DFT results

With PET-MAD-S 1.6 (machine-learned potential), we obtain for LaAu2ZnGa2 in P-3m1 (remark: without LO-TO splitting) a highest Γ-point phonon frequency of 180 cm^-1.

Calculations on Zn₄CdTe₅ in I4̄ with PBEsol (remark: without LO-TO splitting) yield a highest Γ-point phonon frequency of 182 cm^-1.

Calculations on Al₆ZnAg₃ in P3̄m1 with PBEsol (remark: without LO-TO splitting) yield a highest Γ-point phonon frequency of 351 cm^-1.

With PET-OMAD-S (machine-learned potential), we obtain for Au₃BaSi in R3m (remark: without LO-TO splitting) a highest Γ-point phonon frequency of 303 cm^-1.

Calculations on Ag₄Au in R3̄m with PET-OMAD-S (machine-learned potential) (remark: without LO-TO splitting) yield a highest Γ-point phonon frequency of 172 cm^-1.

With PET-OMAD-S (machine-learned potential), we obtain for Sn₄Ir₃ in R3̄m (remark: without LO-TO splitting) a highest Γ-point phonon frequency of 191 cm^-1.

Calculations on MoWNb₂ in Fm3̄m with SevenNet-0 (machine-learned potential) (remark: without LO-TO splitting) yield a highest Γ-point phonon frequency of 163 cm^-1.

Calculations on Sr₄Ba₅ in I4/mmm with PBEsol (remark: without LO-TO splitting) yield a highest Γ-point phonon frequency of 88 cm^-1.